NiAu3 (P6_3/mmc, hexagonal) was studied in r²SCAN, where its formation energy equals 0.11 eV/atom.

Within r²SCAN, Sc2Co4BCSi2 (Amm2, orthorhombic) is found to have a volume of 11.3 Å³/atom.

TiAgGa (Amm2, orthorhombic) was studied in r²SCAN, where its volume equals 16.3 Å³/atom.

CdTi2O5 (Cmcm, orthorhombic) was studied in HSE06, where its formation energy equals -2.65 eV/atom.

CdPbP2 (I-42d, tetragonal) was studied in r²SCAN, where its lowest optical phonon at the zone centre (negative if imaginary) equals 50.07 cm⁻¹, its mean lattice thermal conductivity at 300 K equals 16.34 W/(m K), its lattice thermal conductivity across the c axis at 300 K equals 15.87 W/(m K), its lattice thermal conductivity along the c axis at 300 K equals 17.30 W/(m K) and its mean lattice thermal conductivity at 300 K with a single isotope of each element equals 16.72 W/(m K).

MnCo2Pb3 (Cmmm) was studied in r²SCAN, where its density of states within about 0.2 eV of the Fermi level equals 0.408 states/eV per atom, its spin polarisation near the Fermi level equals 3.25 % and its largest spin moment on one atom equals 3.953 μB.

Within PBEsol on HSE06 bands + spin-orbit coupling, AlBP2 (P-4m2, tetragonal) (remark: doubtful) is found to have a hole mobility at 300 K (mean over directions) of 466.0 cm²/(V s), a hole mobility at 300 K (along c) of 451.6 cm²/(V s) and a hole mobility at 300 K (across the stress, on average) of 462.4 cm²/(V s).

AuSn2In (I4/mmm, tetragonal) was studied in PBEsol (remark: doubtful), where its mean Fermi velocity equals 11.03 10⁵ m/s.

Ca2Hf3O8 (C2/m) (+2.25% shear strain between [100] and [010]) was studied in PBEsol (remark: without LO-TO splitting), where its highest zone-center phonon equals 648 cm-1.

Within PET-OMat-S (machine-learned potential), Sr2Pb (Fm-3m, cubic) is found to have a lowest optical phonon at the zone centre (negative if imaginary) of 85.19 cm⁻¹, a mean lattice thermal conductivity at 300 K of 2.144 W/(m K) and a mean lattice thermal conductivity at 300 K with a single isotope of each element of 2.149 W/(m K).

In6N2P2SbAs (P1, triclinic) was studied in r²SCAN, where its lowest optical phonon at the zone centre (negative if imaginary) equals 49.96 cm⁻¹.

Within HSE06, Rb2HSeI (P2_1/m, monoclinic) is found to have a calculated band gap of 4.01 eV.

Na3TaSe4 (I-42m) was studied in MACE-MPA-0 (machine-learned potential) (remark: without LO-TO splitting), where its highest zone-center phonon equals 261 cm-1.

Within LAK, Ca2Sn2GeP (P4mm) is found to have a calculated band gap of 0.00 eV.

TaTiWMo (P4mm, tetragonal) was studied in PBEsol, where its bulk modulus equals 220 GPa.

Within PBEsol, Pt7Pd (Fm-3m) is found to have a density of states within about 0.2 eV of the Fermi level of 1.819 states/eV per atom, a shear modulus (Hill average) of 69.70 GPa, a Young's modulus (Hill average) of 193.0 GPa, an elastic constant C11 of 348.6 GPa, an elastic constant C12 of 244.0 GPa and an elastic constant C44 of 84.46 GPa.